{"formula": "reaction CoCp(CO)2* → CoCp(CO)* + CO* on Si-terminated CoSi2(111) precovered with 2.7 N(CH3)2 per nm²", "case": "A = 1.49 nm²", "xc": "harmonic transition-state theory on optB88-vdW//rev-vdW-DF2", "remark": "the same calculation in rev-vdW-DF2 missed its lab check on clean surfaces' barriers; may be too fast, as any rise to the separated fragments isn't counted", "log10(k_1/s⁻¹), forward step, T = 200 °C": 8.6, "log10(k_1/s⁻¹), forward step, T = 300 °C": 9.4, "log10(k_1/s⁻¹), forward step, T = 400 °C": 9.9, "log10 of the reactive sticking probability at 300 °C, assuming no blocking by the layer": 0.0}
{"formula": "reaction Ru(Me-amd)2(CO)2* → Ru(CH3NC(CH3)NCH2)(Me-amd)(CO)2* + H* on Ru(10-15) precovered with 5.9 NH per nm²", "case": "1.69 nm² cell, Me-amd: N,N'-dimethylacetamidinate", "xc": "harmonic transition-state theory on optB88-vdW//rev-vdW-DF2", "remark": "the same calculation in rev-vdW-DF2 missed its lab check on clean surfaces' barriers; the layer rearranges into a higher form than its reference, and a lower one may exist; the search may have missed a lower arrangement of the layer; may be too fast, as any rise to the separated fragments isn't counted", "log10(k_1/s⁻¹), forward step, T = 200 °C": 6.9, "log10(k_1/s⁻¹), forward step, T = 300 °C": 8.0, "log10(k_1/s⁻¹), forward step, T = 400 °C": 8.9, "log10 of the reactive sticking probability at 300 °C, assuming no blocking by the layer": 0.0}
{"formula": "Mo(CH2CHCHCH2)(CH2CHCCH2)(ads) → Mo(CH2CHCHCH2)(ads) + CH2CHCCH2(ads) on Mo(110)", "xc": "harmonic transition-state theory on optB88-vdW//rev-vdW-DF2", "remark": "the same calculation in rev-vdW-DF2 missed its lab check on barriers", "log10(k_1/s⁻¹), forward step, T = 200 °C": 6.8, "log10(k_1/s⁻¹), forward step, T = 300 °C": 8.0, "log10(k_1/s⁻¹), forward step, T = 400 °C": 8.9, "log₁₀(k_−1/s⁻¹), reverse step, per site with θ = 1 for each reacting adsorbate, T = 300 °C": 4.8}
{"formula": "the reaction HfH(cyclo[CCHCHCHCH])(NH)Cl* → HfH(cyclo[CCHCHCHCH])Cl* + NH* on Hf/N-terminated HfN(100)", "xc": "harmonic transition-state theory on rev-vdW-DF2", "remark": "this method missed its lab check on barriers", "log10(k_1/s⁻¹), forward step, T = 200 °C": -4.4, "log10(k_1/s⁻¹), forward step, T = 300 °C": -1.3, "log10(k_1/s⁻¹), forward step, T = 400 °C": 0.8, "log₁₀(k_−1/s⁻¹), reverse step, per site with θ = 1 for each reacting adsorbate, T = 300 °C": 10.4}
{"formula": "the reaction CH3I* → CH3* + I* on Mo/Si-terminated tetragonal MoSi2(110)", "xc": "harmonic transition-state theory on r2SCAN+rVV10//rev-vdW-DF2", "remark": "the same calculation in rev-vdW-DF2 missed its lab check on barriers", "log10(k_1/s⁻¹), forward step, T = 200 °C": 5.2, "log10(k_1/s⁻¹), forward step, T = 300 °C": 6.5, "log10(k_1/s⁻¹), forward step, T = 400 °C": 7.4, "log₁₀(k_−1/s⁻¹), reverse step, per site with θ = 1 for each reacting adsorbate, T = 300 °C": -1.8, "log10 of the reactive sticking coefficient at 300 °C": -0.2}
{"formula": "the reaction Ru(chd)(CO)* → Ru(chd)* + CO* on Ru/Si-terminated CsCl-type RuSi(110) precovered with 14.4 Si per nm²", "case": "0.97 nm² cell, chd: 1,3-cyclohexadiene", "xc": "harmonic transition-state theory on optB88-vdW//rev-vdW-DF2", "remark": "the same calculation in rev-vdW-DF2 missed its lab check on clean surfaces' barriers; the surface itself rearranges; the saddle has no imaginary mode on a rigid slab", "log10(k_1/s⁻¹), forward step, T = 200 °C": -2.2, "log10(k_1/s⁻¹), forward step, T = 300 °C": 0.3, "log10(k_1/s⁻¹), forward step, T = 400 °C": 2.1}
{"formula": "reaction Ir(hfac)(CO)2* → Ir(CF3C(O)CC(CF3)O)(CO)2* + H* on Ir(211) precovered with 1.1 hfac per nm²", "case": "1.82 nm² cell, hfac: hexafluoroacetylacetonate", "xc": "harmonic transition-state theory on optB88-vdW//rev-vdW-DF2", "remark": "the same calculation in rev-vdW-DF2 missed its lab check on clean surfaces' barriers; may be too fast, as any rise to the separated fragments isn't counted", "log10(k_1/s⁻¹), forward step, T = 200 °C": -2.6, "log10(k_1/s⁻¹), forward step, T = 300 °C": 0.1, "log10(k_1/s⁻¹), forward step, T = 400 °C": 2.0, "log10 of the reactive sticking probability at 300 °C, assuming no blocking by the layer": 0.0}
{"formula": "Rh(CH2CHCH2)(CO)2* → Rh(CO)2* + CH2CHCH2* on CH2CHCH2-precovered (2.0 nm⁻²) Al/Rh-terminated RhAl(110)", "case": "A = 1.01 nm²", "xc": "harmonic transition-state theory on rev-vdW-DF2", "remark": "this method missed its lab check on clean surfaces' barriers; the saddle has no imaginary mode on a rigid slab; the saddle is mainly another motion than the bond's breaking; may be too fast, as any rise to the separated fragments isn't counted", "log10(k_1/s⁻¹), forward step, T = 200 °C": 6.1, "log10(k_1/s⁻¹), forward step, T = 300 °C": 7.3, "log10(k_1/s⁻¹), forward step, T = 400 °C": 8.2, "log10 of the reactive sticking probability at 300 °C, assuming no blocking by the layer": 0.0}
{"formula": "reaction Si2H6* → 2 SiH3* on Co/Si-terminated CoSi(100) precovered with 13.7 Si per nm²", "case": "A = 1.17 nm²", "xc": "harmonic transition-state theory on rev-vdW-DF2", "remark": "this method missed its lab check on clean surfaces' barriers", "log10(k_1/s⁻¹), forward step, T = 200 °C": 1.7, "log10(k_1/s⁻¹), forward step, T = 300 °C": 3.4, "log10(k_1/s⁻¹), forward step, T = 400 °C": 4.7, "log₁₀(k_−1/s⁻¹), reverse step, per site with θ = 1 for each reacting adsorbate, T = 300 °C": -7.2, "log10 of the reactive sticking coefficient at 300 °C": -8.3}
{"formula": "the reaction Al(N(CH3)2)F2* → Al(N(CH3)2)F* + F* on Al-terminated Ni2Al3(10-11)", "xc": "harmonic transition-state theory on optB88-vdW//rev-vdW-DF2", "remark": "the same calculation in rev-vdW-DF2 missed its lab check on barriers", "log10(k_1/s⁻¹), forward step, T = 200 °C": 7.2, "log10(k_1/s⁻¹), forward step, T = 300 °C": 8.3, "log10(k_1/s⁻¹), forward step, T = 400 °C": 9.0, "log₁₀(k_−1/s⁻¹), reverse step, per site with θ = 1 for each reacting adsorbate, T = 300 °C": 11.2, "log10 of the reactive sticking coefficient at 300 °C": 0.0}
{"formula": "the reaction Zr(CH3O)(MeCp)* → Zr(MeCp)* + CH3O* on Al-terminated D023-ZrAl3(110)", "xc": "harmonic transition-state theory on rev-vdW-DF2", "remark": "this method missed its lab check on barriers", "log10(k_1/s⁻¹), forward step, T = 200 °C": 4.3, "log10(k_1/s⁻¹), forward step, T = 300 °C": 5.8, "log10(k_1/s⁻¹), forward step, T = 400 °C": 6.9, "log₁₀(k_−1/s⁻¹), reverse step, per site with θ = 1 for each reacting adsorbate, T = 300 °C": 4.5}
{"formula": "Ni(CH2CHCH2)2* → Ni(CH2CHCH2)(CH2CHCH)* + H* over Ni-terminated δ-Ni2Si(100) (axes b < a < c) in the presence of 5.7 Cl per nm²", "case": "A = 1.05 nm²", "xc": "harmonic transition-state theory on RPBE//rev-vdW-DF2", "remark": "may be too fast, as any rise to the separated fragments isn't counted; the reactant is unbound in this method, so this means little", "log10(k_1/s⁻¹), forward step, T = 200 °C": 1.7, "log10(k_1/s⁻¹), forward step, T = 300 °C": 3.7, "log10(k_1/s⁻¹), forward step, T = 400 °C": 5.1}
{"formula": "surface reaction CH2C(CH)O* → CH2C(C)O* + H* over η2-CuAl(001) (Al/Cu termination, b < c < a setting)", "xc": "harmonic transition-state theory on r2SCAN+rVV10//rev-vdW-DF2", "remark": "the same calculation in rev-vdW-DF2 missed its lab check on barriers", "log10(k_1/s⁻¹), forward step, T = 200 °C": -0.8, "log10(k_1/s⁻¹), forward step, T = 300 °C": 1.7, "log10(k_1/s⁻¹), forward step, T = 400 °C": 3.4, "log₁₀(k_−1/s⁻¹), reverse step, per site with θ = 1 for each reacting adsorbate, T = 300 °C": 5.9}
{"formula": "the reaction (CH3)2NNH2* → CH3N(CH2)NH2* + H* on Rh(111) precovered with 9.9 CO per nm²", "case": "1.01 nm² cell", "xc": "harmonic transition-state theory on RPBE//rev-vdW-DF2", "remark": "the layer rearranges into a higher form than its reference, and a lower one may exist; may be too fast, as any rise to the separated fragments isn't counted; the reactant is unbound in this method, so this means little", "log10(k_1/s⁻¹), forward step, T = 200 °C": 8.0, "log10(k_1/s⁻¹), forward step, T = 300 °C": 9.1, "log10(k_1/s⁻¹), forward step, T = 400 °C": 9.9}
{"formula": "reaction Al(N(CH3)2)3* → Al(N(CH3)2)2* + N(CH3)2* on Al/Sc-terminated Al3Sc(111) precovered with 10.3 Sc per nm²", "case": "A = 2.03 nm²", "xc": "harmonic transition-state theory on RPBE//rev-vdW-DF2", "remark": "the surface itself rearranges; may be too fast, as any rise to the separated fragments isn't counted", "log10(k_1/s⁻¹), forward step, T = 200 °C": 12.1, "log10(k_1/s⁻¹), forward step, T = 300 °C": 12.2, "log10(k_1/s⁻¹), forward step, T = 400 °C": 12.3, "log10 of the reactive sticking coefficient at 300 °C": 0.0}
{"formula": "the reaction H2* → 2 H* on Ni/Si-terminated NiSi(010) (axes b < a < c)", "xc": "harmonic transition-state theory on optB88-vdW//rev-vdW-DF2", "remark": "the same calculation in rev-vdW-DF2 missed its lab check on barriers", "log10(k_1/s⁻¹), forward step, T = 200 °C": 9.4, "log10(k_1/s⁻¹), forward step, T = 300 °C": 10.0, "log10(k_1/s⁻¹), forward step, T = 400 °C": 10.4, "log₁₀(k_−1/s⁻¹), reverse step, per site with θ = 1 for each reacting adsorbate, T = 300 °C": 3.0, "log10 of the reactive sticking coefficient at 300 °C": -4.6}
{"formula": "decomposition of AlH(CH3)2* to AlH(CH3)* + CH3* on CH2CHCH2-covered Al/Ir-terminated IrAl(110) at 2.9 CH2CHCH2/nm²", "case": "A = 1.02 nm²", "xc": "harmonic transition-state theory on rev-vdW-DF2", "remark": "this method missed its lab check on clean surfaces' barriers; the barrier may be far too high, as the path may not begin at the reactant's lowest pose", "log10(k_1/s⁻¹), forward step, T = 200 °C": 0.2, "log10(k_1/s⁻¹), forward step, T = 300 °C": 2.4, "log10(k_1/s⁻¹), forward step, T = 400 °C": 3.9, "log10 of the reactive sticking probability at 300 °C, assuming no blocking by the layer": 0.0}
{"formula": "the reaction Al(CH3CH(CH2)CH3)2* + RuCl2(CO)3* → Al(CH3CH(CH2)CH3)2Cl* + RuCl(CO)3* on Al/Ru-terminated RuAl(110)", "xc": "harmonic transition-state theory on optB88-vdW//rev-vdW-DF2", "remark": "the same calculation in rev-vdW-DF2 missed its lab check on barriers; the saddle has no imaginary mode on a rigid slab", "log10 of the forward rate constant in s⁻¹ at 200 °C, per site at unit coverages": 12.2, "log10 of the forward rate constant in s⁻¹ at 300 °C, per site at unit coverages": 12.2, "log10 of the forward rate constant in s⁻¹ at 400 °C, per site at unit coverages": 12.2, "log₁₀(k_−1/s⁻¹), reverse step, per site with θ = 1 for each reacting adsorbate, T = 300 °C": 5.7}
{"formula": "the reaction Ni(Me-amd)2* → Ni(CH3NC(CH3)NCH2)(Me-amd)* + H* on Al/Ni-terminated NiAl(110) precovered with 7.3 CH3 per nm²", "case": "1.64 nm² cell, Me-amd: N,N'-dimethylacetamidinate", "xc": "harmonic transition-state theory on rev-vdW-DF2", "remark": "this method missed its lab check on clean surfaces' barriers; the surface itself rearranges; a bond is so stretched that an adsorbate may be little more than its pieces; the layer rearranges into a higher form than its reference, and a lower one may exist; the barrier may be far too high, as the path may not begin at the reactant's lowest pose; may be too fast, as any rise to the separated fragments isn't counted", "log10(k_1/s⁻¹), forward step, T = 200 °C": -2.7, "log10(k_1/s⁻¹), forward step, T = 300 °C": 0.0, "log10(k_1/s⁻¹), forward step, T = 400 °C": 1.8}
{"formula": "Si3H8* dissociation to SiH3SiHSiH3* + H* over Br-precovered (8.8 nm⁻²), Si-terminated C54-TiSi2(111)", "case": "A = 1.36 nm²", "xc": "harmonic transition-state theory on RPBE//rev-vdW-DF2", "remark": "the surface itself rearranges; the layer rearranges into a lower form than its reference; it may split as it lands; the layer has a lower arrangement that the search missed; counts from the reactant's rearranged layer; the top may be too high, as its layer is in a higher form than the reactant's; the search may have missed a lower arrangement of the layer; may include a further rebuilding of the surface; the layer is metastable; the reactant is unbound in this method, so this means little", "log10(k_1/s⁻¹), forward step, T = 200 °C": -24.6, "log10(k_1/s⁻¹), forward step, T = 300 °C": -18.3, "log10(k_1/s⁻¹), forward step, T = 400 °C": -13.9}
{"formula": "Cu(CH3N(CH2)CH2CH(CH3)O)* -> Cu* + CH3N(CH2)CH2CH(CH3)O* on θ-CuAl2(101), Al/Cu terminated", "xc": "harmonic transition-state theory on rev-vdW-DF2", "remark": "this method missed its lab check on barriers; the surface itself rearranges; an earlier saddle may be higher", "log10(k_1/s⁻¹), forward step, T = 200 °C": 5.9, "log10(k_1/s⁻¹), forward step, T = 300 °C": 7.1, "log10(k_1/s⁻¹), forward step, T = 400 °C": 7.9, "log₁₀(k_−1/s⁻¹), reverse step, per site with θ = 1 for each reacting adsorbate, T = 300 °C": 7.7}
{"formula": "detachment of C6H6 from surface-bound W(C6H6), with both C6H6 and W staying adsorbed, on W(110)", "xc": "harmonic transition-state theory on optB88-vdW//rev-vdW-DF2", "remark": "the same calculation in rev-vdW-DF2 missed its lab check on barriers; an adsorbate's ring lies on the surface, and has nearly left its metal", "log10(k_1/s⁻¹), forward step, T = 200 °C": 9.0, "log10(k_1/s⁻¹), forward step, T = 300 °C": 9.7, "log10(k_1/s⁻¹), forward step, T = 400 °C": 10.2}
{"formula": "reaction Co(acac)2* → Co(acac)* + acac* on Al/Co-terminated CoAl(110)", "case": "acac: acetylacetonate", "xc": "harmonic transition-state theory on r2SCAN+rVV10//rev-vdW-DF2", "remark": "the same calculation in rev-vdW-DF2 missed its lab check on barriers; the energy of spin polarization is rev-vdW-DF2's; the program warned about an electronic state; may be bound too weakly, as this method favours another spin; the slab's lower magnetic state isn't used", "log10(k_1/s⁻¹), forward step, T = 200 °C": -2.6, "log10(k_1/s⁻¹), forward step, T = 300 °C": 0.5, "log10(k_1/s⁻¹), forward step, T = 400 °C": 2.7, "log₁₀(k_−1/s⁻¹), reverse step, per site with θ = 1 for each reacting adsorbate, T = 300 °C": -0.9}
{"formula": "the reaction CH3CHCH* → CH2CHCH* + H* on Si-terminated Mo5Si3(110)", "xc": "harmonic transition-state theory on rev-vdW-DF2", "remark": "this method missed its lab check on barriers; a much lower path may exist", "log10(k_1/s⁻¹), forward step, T = 200 °C": 1.1, "log10(k_1/s⁻¹), forward step, T = 300 °C": 3.0, "log10(k_1/s⁻¹), forward step, T = 400 °C": 4.4, "log₁₀(k_−1/s⁻¹), reverse step, per site with θ = 1 for each reacting adsorbate, T = 300 °C": 2.6}